Simulation summary

Si4O5N2 glass, reaction Si-N + H2O → Si-OH + H-N of one molecule with one Si-N bond, at one 1.84 Å bond picked for a low transition state and for a low product, with the attacked Si bonded to 3 O and 1 N, and the leaving N to 3 Si at angles of 110° and 142° to the bond by r2SCAN on r2SCAN+rVV10 geometries (remark: barely checked against measurements; a learned potential made the glass; probably about 0.2 eV too low, to judge by coupled cluster on molecules) → transition-state energy (relative to the free gas and the empty glass) 0.24 eV, activation barrier (from the molecule's lowest state beside the bond) 0.26 eV
amorphous Si3N4 film surface with NH2 and NH site densities of 4.3 and 4.3 nm⁻², respectively, reaction [C5HF6O2]* + HfCp(NMe2)3 → NMe2* + [C5HF6O2]Hf(C5H5)(NMe2)2 (HfCp(NMe2)3 = (cyclopentadienyl)tris(dimethylamido)hafnium) at a full inhibitor layer of hexafluoroacetylacetone (enol) (bound by Hhfac + NH2* → C5HO2F6* + NH3; 1.7 per nm²), less one molecule per cell,, 1.16 nm² of surface per supercell by r2SCAN+rVV10 (remark: not checked against measurements; a higher saddle may lie on the way; from a constrained structure, not a true saddle; its edge-sharing tetrahedra may be unusually reactive; one patch of a glass that a learned potential made; other bonds change too; the slab has a lower form) → transition-state energy (relative to the separated reactants) 1.11 eV, activation barrier (from the adsorbed state) 2.27 eV
amorphous Ta2O5 film surface with an areal OH density of 4.7/nm², reaction O-[C5H13O2Si]* + MoO2Cl2 → O-MoO2Cl* + [C5H13O2Si]Cl at a full inhibitor layer of trimethoxy(propyl)silane (bound by Si(nPr)(OMe)3 + H* → SiC5H13O2* + CH4O; 1.6 per nm²), less one molecule per cell,, 1.27 nm² of surface per supercell by r2SCAN+rVV10 (remark: not checked against measurements; an unconfirmed saddle; one patch of a glass that a learned potential made; the slab has a lower form) → transition-state energy (relative to the separated reactants) 0.75 eV, activation barrier (from the adsorbed state) 1.92 eV
amorphous SiO2 film surface with an areal OH density of 4.1/nm², reaction O-H* + MoF6 → O-MoF5* + HF at a full inhibitor layer of bis(dimethylamino)dimethylsilane (bound by SiMe2(NMe2)2 + H* → SiC4H12N* + C2H7N; 2.1 per nm²), 1.45 nm² of surface per supercell by optB88-vdW//r2SCAN+rVV10 (remark: not checked against measurements; one patch of a glass that a learned potential made; the slab has a lower form) → transition-state energy (relative to the separated reactants) 0.56 eV, activation barrier (from the adsorbed state) 1.38 eV, reaction energy (from the separated reactants to the adsorbed products) 0.40 eV, reaction energy (from the separated reactants to the separated products) 0.07 eV
clean W(110) surface, reaction [CH3O3S]* + Hf(NMe2)4 → NMe2* + [CH3O3S]Hf(NMe2)3* (Hf(NMe2)4 = tetrakis(dimethylamido)hafnium) at a full inhibitor layer of methanesulfonic acid (bound by MeSO3H → CH3SO3* + ½ H2; 6.1 per nm²), 1.48 nm² of surface per supercell by r2SCAN+rVV10 (remark: not checked against measurements; an inhibitor lifts off the surface, over an unknown barrier; from a constrained structure, not a true saddle; includes a rearrangement of the surface) → transition-state energy (relative to the separated reactants) 6.60 eV, activation barrier (from the adsorbed state) 7.39 eV
amorphous HfO2 film surface with an areal OH density of 6.7/nm², reaction O-[C4H12NSi]* + Ru(EtCp)2 → O-Ru(EtCp)* + [C4H12NSi]EtCp (Ru(EtCp)2 = bis(ethylcyclopentadienyl)ruthenium) at a full inhibitor layer of bis(dimethylamino)dimethylsilane (bound by SiMe2(NMe2)2 + H* → SiC4H12N* + C2H7N; 1.7 per nm²), 1.19 nm² of surface per supercell by ωB97M-V//r2SCAN+rVV10 (remark: not checked against measurements; from a constrained structure, not a true saddle; one patch of a glass that a learned potential made) → transition-state energy (relative to the separated reactants) 4.66 eV, activation barrier (from the adsorbed state) 5.59 eV
clean Mo(110) surface, etch step CH3F(g) → CH3 (on 3 Mo) + F (on 3 Mo) (CH3F breaking its C-F bond), periodic surface cell, 1.12 nm² in area by RPBE//r2SCAN+rVV10 (remark: not checked against measurements) → transition-state energy (relative to the separated reactants) 1.11 eV, reverse barrier 2.87 eV
organosilicate glass (SiCOH) with one methyl group to three Si (modelled as Si30C10O55H30), reaction Si-O + H2O → Si-OH + H-O of one molecule with one Si-O bond, mean over 3 typical bonds by rev-vdW-DF2 on r2SCAN+rVV10 geometries (remark: barely checked against measurements; the glass is a bond-switching model; probably about 0.2 eV too low, to judge by coupled cluster on molecules; at some sites a higher saddle may lie on the way) → transition-state energy (relative to the free gas and the empty glass) 1.39 eV, activation barrier (from the molecule's lowest state beside the bond) 1.72 eV
BPSG with an atomic ratio B:P:Si = 3:2:14 (modeled as Si28B6P4O75), reaction P-O + H2 → P-H + H-O of one molecule with one P-O bond, one typical scissile bond of 1.56 Å, first coordination shell of the attacked P: 4 O, of the leaving O: 1 P and 1 Si subtending 147° by rev-vdW-DF2 on r2SCAN+rVV10 geometries (remark: barely checked against measurements; the glass is a bond-switching model; probably about 0.2 eV too low, to judge by coupled cluster on molecules; the highest of 2 saddles; the H passes by way of another atom; a higher saddle may lie on the way) → transition-state energy (relative to the free gas and the empty glass) 2.19 eV, activation barrier (from the molecule's lowest state beside the bond) 2.32 eV
clean Ru(0001) surface, reaction Ru(EtCp)(NC4H4) → Ru(EtCp)* + NC4H4* (Ru(EtCp)(NC4H4) = (ethylcyclopentadienyl)(pyrrolyl)ruthenium) at a full inhibitor layer of (dimethylamino)trimethylsilane (bound by SiMe3(NMe2) → SiC5H14N* + ½ H2; 1.9 per nm²), 1.57 nm² of surface per supercell by r2SCAN+rVV10 (remark: not checked against measurements; the inhibitors move aside, over an unknown barrier; the top may be a constrained point on the way into the layer) → transition-state energy (relative to the separated reactants) -0.45 eV, shift of the transition-state energy by the inhibitor (inhibited less uninhibited surface, each at its best site) 3.15 eV
pristine C54-TiSi2(001), reaction [C6H6N]* + HfCl4 → Cl* + [C6H6N]HfCl3 at a full inhibitor layer of aniline (bound by aniline → C6H6N* + H*; 4.5 per nm²), 1.57 nm² of surface per supercell by rev-vdW-DF2//r2SCAN+rVV10 (remark: not checked against measurements; from a constrained structure, not a true saddle; the slab has a lower form) → transition-state energy (relative to the separated reactants) 1.30 eV, activation barrier (from the adsorbed state) 1.61 eV
amorphous Al2O3 film surface with an areal OH density of 7.2/nm², reaction O-H* + AlMe2(OiPr) → O-AlMe2* + iPrOH (AlMe2(OiPr) = isopropoxodimethylaluminium) at a full inhibitor layer of bis(dimethylamino)dimethylsilane (bound by SiMe2(NMe2)2 + H* → SiC4H12N* + C2H7N; 1.8 per nm²), less one molecule per cell,, 1.11 nm² of surface per supercell by ωB97M-V//r2SCAN+rVV10 (remark: not checked against measurements; one patch of a glass that a learned potential made; the slab has a lower form) → transition-state energy (relative to the separated reactants) -1.57 eV, activation barrier (from the adsorbed state) 0.99 eV, shift of the transition-state energy by the inhibitor (inhibited less uninhibited surface, each at its best site) 0.75 eV, reaction energy (from the separated reactants to the adsorbed products) -2.14 eV, reaction energy (from the separated reactants to the separated products) -1.12 eV
Cu2O(100) with 5.6 bridging OH per nm² (a model of copper's native oxide), reaction [C6H6N]* + Ru(EtCp)2 → EtCp* + [C6H6N]Ru(EtCp) (Ru(EtCp)2 = bis(ethylcyclopentadienyl)ruthenium) at a full inhibitor layer of aniline (bound by aniline + OH* → C6H6N* + H2O; 4.2 per nm²), 1.43 nm² cell by optB88-vdW//r2SCAN+rVV10 (remark: not checked against measurements; a surface atom is drawn up, over an unknown barrier; from a constrained structure, not a true saddle) → transition-state energy (relative to the separated reactants) 4.35 eV, activation barrier (from the adsorbed state) 5.27 eV
clean TiN(100), reaction Hf(NMe2)4 → C8H23HfN4* + H* (by C-H scission, on the surface's metal atoms; Hf(NMe2)4 = tetrakis(dimethylamido)hafnium) at a full inhibitor layer of butanal (bound by butanal → C4H7O* + ½ H2; 5.6 per nm²), less one molecule per cell,, 1.78 nm² of surface per supercell by optB88-vdW//r2SCAN+rVV10 (remark: not checked against measurements; a higher saddle may lie on the way; an unconfirmed saddle) → transition-state energy (relative to the separated reactants) 1.44 eV, activation barrier (from the adsorbed state) 2.48 eV, shift of the transition-state energy by the inhibitor (inhibited less uninhibited surface, each at its best site) 3.21 eV
clean Cu(111) surface, reaction HfCp(NMe2)3 → Hf(C5H5)(NMe2)2* + NMe2* (HfCp(NMe2)3 = (cyclopentadienyl)tris(dimethylamido)hafnium) at a full inhibitor layer of pivalic acid (bound by tBuCOOH → C5H9O2* + ½ H2; 3.4 per nm²), 1.48 nm² of surface per supercell by r2SCAN+rVV10 (remark: not checked against measurements; a structure isn't fully relaxed; from a constrained structure, not a true saddle; the inhibitors move aside, over an unknown barrier) → transition-state energy (relative to the separated reactants) 3.11 eV, activation barrier (from the adsorbed state) 3.73 eV, shift of the transition-state energy by the inhibitor (inhibited less uninhibited surface, each at its best site) 3.88 eV
amorphous hydrogenated silicon-rich nitride (SiN:H) with 13 atomic percent hydrogen (simulation cell Si52N56H16), reaction Si-N + H2O → Si-OH + H-N of one molecule with one Si-N bond, at one 1.73 Å bond picked as typical, with the attacked Si bonded to 1 H, 2 N and 1 Si, and the leaving N to 3 Si at angles of 108° and 127° to the bond by r2SCAN+rVV10 (remark: barely checked against measurements; the glass is a bond-switching model; probably about 0.2 eV too low, to judge by coupled cluster on molecules; the attacked bond doesn't fully break) → transition-state energy (relative to the free gas and the empty glass) 1.30 eV
phosphorus-doped oxide (PSG) with 1 P per 8 Si (Si32P4O74 cell), reaction P=O + H2O → P(OH)-OH of one molecule with one P=O bond, at one 1.45 Å bond picked for a low transition state and for a low product, with the attacked P bonded to 4 O, and the double bond's O to 1 P by rev-vdW-DF2 on r2SCAN+rVV10 geometries (remark: barely checked against measurements; the glass is a bond-switching model; probably about 0.2 eV too low, to judge by coupled cluster on molecules) → transition-state energy (relative to the free gas and the empty glass) 0.81 eV, activation barrier (from the molecule's lowest state beside the bond) 1.04 eV
hydroxylated monoclinic ZrO2(-111), with 4.5 bridging OH per nm², reaction O-H* + Zr(NMe2)4 → O-Zr(NMe2)3* + HNMe2 (Zr(NMe2)4 = tetrakis(dimethylamido)zirconium), 1.33 nm² cell by optB88-vdW//r2SCAN+rVV10 (remark: r2SCAN+rVV10 missed its lab check on barriers; a lower path may exist) → transition-state energy (relative to the separated reactants) -2.34 eV
Si0.5Ge0.5(100)(2×1) with one Cl per dimer atom, etch step (*Si)SiCl3 + Cl(g) → *Si• + SiCl4(g) (Cl• breaking the last Si-Si back bond; once the site has reacted with 2 Cl2), periodic surface cell, 1.22 nm² in area by rev-vdW-DF2//r2SCAN+rVV10 (remark: r2SCAN+rVV10 missed its lab check on barriers; includes the strain of a crowded layer; one random arrangement of the alloy; semilocal DFT tends to lower or remove radicals' barriers; without the halogen atom's spin-orbit coupling) → transition-state energy (relative to the separated reactants) -0.12 eV
p-OSG (SiCOH) with 2 CH3 per 3 Si (cell composition Si27C18O45H54), reaction Si-O + H2O → Si-OH + H-O of one molecule with one Si-O bond, single 1.61 Å bond picked for low TS energy, attacked Si 4-fold coordinated by O, leaving O 2-fold coordinated by Si, bond angle at that O 148° by r2SCAN on r2SCAN+rVV10 geometries (remark: barely checked against measurements; the glass is a bond-switching model; probably about 0.2 eV too low, to judge by coupled cluster on molecules) → transition-state energy (relative to the free gas and the empty glass) 1.11 eV, activation barrier (from the molecule's lowest state beside the bond) 1.33 eV
clean Co(0001) surface, reaction [C4H9S]* + Ru(EtCp)2 → EtCp* + [C4H9S]Ru(EtCp) (Ru(EtCp)2 = bis(ethylcyclopentadienyl)ruthenium) at a full inhibitor layer of butanethiol (bound by BuSH → C4H9S* + ½ H2; 6.1 per nm²), less one molecule per cell,, 1.47 nm² of surface per supercell by rev-vdW-DF2//r2SCAN+rVV10 (remark: not checked against measurements; a structure isn't fully relaxed; an inhibitor lifts off the surface, over an unknown barrier; from a constrained structure, not a true saddle) → transition-state energy (relative to the separated reactants) 3.44 eV, activation barrier (from the adsorbed state) 3.94 eV
clean Pt(111) surface, reaction Ru(tmm)(CO)3 → Ru(tmm)(CO)2* + CO* (Ru(tmm)(CO)3 = tricarbonyl(trimethylenemethane)ruthenium) at a full inhibitor layer of trimethoxy(propyl)silane (bound by Si(nPr)(OMe)3 → SiC6H15O3* + ½ H2; 1.8 per nm²), less one molecule per cell,, 1.67 nm² of surface per supercell by rev-vdW-DF2//r2SCAN+rVV10 (remark: not checked against measurements) → transition-state energy (relative to the separated reactants) -2.81 eV, activation barrier (from the adsorbed state) 0.33 eV, shift of the transition-state energy by the inhibitor (inhibited less uninhibited surface, each at its best site) 0.18 eV, reaction energy (from the separated reactants to the adsorbed products) -3.06 eV
(0001)-oriented 4H-SiC whose topmost Si atoms each carry one OH, reaction O-H* + MoOCl4 → O-MoOCl3* + HCl, 0.98 nm² of surface per supercell by rev-vdW-DF2//r2SCAN+rVV10 (remark: r2SCAN+rVV10 missed its lab check on barriers; a higher saddle may lie on the way; on the hexagonally stacked one of this polytype's two terraces) → transition-state energy (relative to the separated reactants) 0.71 eV
fluorinated silicate glass (SiOF) containing 7 at.% F (Si36F8O68 cell), reaction Si-F + H2 → Si-H + HF of one molecule with one Si-F bond, attack at a single representative 1.58 Å bond, on a four-coordinate Si with F at 1.58 Å and O at 1.61, 1.61 and 1.61 Å, departing F bound to 1 Si by r2SCAN+rVV10 (remark: barely checked against measurements; the glass is a bond-switching model; probably about 0.2 eV too low, to judge by coupled cluster on molecules) → transition-state energy (relative to the free gas and the empty glass) 2.58 eV, activation barrier (from the molecule's lowest state beside the bond) 2.70 eV
amorphous MoO3 with 4.1 OH per nm² (a model of molybdenum's native oxide), reaction [C6H6N]* + MoCl5 → Cl* + [C6H6N]MoCl4 at a full inhibitor layer of aniline (bound by aniline + OH* → C6H6N* + H2O; 2.7 per nm²), less one molecule per cell,, 1.46 nm² cell by rev-vdW-DF2//r2SCAN+rVV10 (remark: not checked against measurements; a structure isn't fully relaxed; an inhibitor lifts off the surface, over an unknown barrier; from a constrained structure, not a true saddle; its electronic state is in doubt; one patch of a glass that a learned potential made) → transition-state energy (relative to the separated reactants) -0.61 eV, activation barrier (from the adsorbed state) 1.05 eV
InGaZnO4 glass, reaction Ga-O + H2 → Ga-H + H-O of one molecule with one Ga-O bond, for cleavage of an individual 1.89 Å Ga–O bond chosen for a low-lying transition state, target Ga bearing 5 O, departing O shared by 2 Ga and 1 Zn at 96° and 149° to that bond by r2SCAN on r2SCAN+rVV10 geometries (remark: barely checked against measurements; a learned potential made the glass; other bonds change too; probably about 0.2 eV too low, to judge by coupled cluster on molecules; the search is unsure in glasses with a metal; reducing the cations instead may be far more favourable; the attacked bond doesn't fully break) → transition-state energy (relative to the free gas and the empty glass) 1.11 eV